DFT results

Within Golden-rule ionisation rates on PBE orbitals with energies corrected to HSE06, 20 µm of 2H-GaN, doped to 4e15 cm⁻³ is found to have an impact ionisation threshold for holes of 4.49 eV.